{"compound": "ZrGaAl2", "space_group": "I4/mmm", "method": "r²SCAN", "remark": "without LO-TO splitting", "maximum zone-center phonon frequency (no LO-TO splitting) [1/cm]": 305}
{"compound": "TiSiC₂", "space_group": "R3m, no. 160", "method": "PBEsol", "remark": "without LO-TO splitting", "maximum zone-center phonon frequency (no LO-TO splitting) [1/cm]": 810}
{"compound": "ordered LiAl₀.₅In₀.₅Se₂", "space_group": "I-4, no. 82", "method": "HSE06", "remark": "without LO-TO splitting", "maximum zone-center phonon frequency (no LO-TO splitting) [1/cm]": 362}
{"compound": "strontium gold copper germanide SrAuCuGe₂", "space_group": "I-4m2, no. 119", "system": "+2.25% equibiaxial strain in (001)", "method": "PET-OMat-S (machine-learned potential)", "remark": "without LO-TO splitting", "maximum zone-center phonon frequency (no LO-TO splitting) [1/cm]": 201}